Computed values

Calculations on MgAs2O6 [C2/m] with HISS+SOC yield a calculated smallest direct gap of 6.246 eV.

With G0W0+BSE, we obtain for ordered In0.5AlGa0.5O3 [Cm] a real part of the complex refractive index at 589 nm with excitonic effects of 1.815.